DFT results

At the PBE+D3(BJ) level, 1T-NbSe2 in P-3m1 shows a N(E) within ~0.2 eV of E_F of 0.544 states/eV per atom and an average Fermi velocity of 5.145 10⁵ m/s.
According to PET-OMat-S (machine-learned potential), monoclinic Ag1 Co1 Cu2 in P2/m has a lowest zone-center optical phonon frequency (negative if imaginary) of 77.66 1/cm.